First-principles data

r2SCAN run on GeC3O8 (C2), +1.5% biaxial strain in the (001) plane finished: average volume per atom = 9.0 A^3/atom
PBEsol run on Al4 Ga1 In1 Sb6 (P3m1, trigonal) finished: average volume per atom = 29.9 A^3/atom
PBE run on Ge1 O5 W1 (I4mm, tetragonal), at 1.5 GPa finished: average volume per atom = 16.2 A^3/atom
PET-OMAD-S (machine-learned potential) run on magnesium germanium arsenide (MgGeAs2) (P3m1, trigonal) finished: average volume per atom = 25.2 A^3/atom
rev-vdW-DF2 run on C1 Pb1 Si1 Sn1 (R3m, rhombohedral) finished: average volume per atom = 20.0 A^3/atom
PBE run on Na2TaNbO6 (R3), +1.5% biaxial strain in the (0001) plane finished: average volume per atom = 12.5 A^3/atom
PET-OMat-S (machine-learned potential) run on Sr3ZrHfTiO9 (Amm2), at 6 GPa finished: average volume per atom = 13.2 A^3/atom
PBEsol run on PZT 50/50 (Pb2ZrTiO6) (I4/m, tetragonal) finished: average volume per atom = 13.0 A^3/atom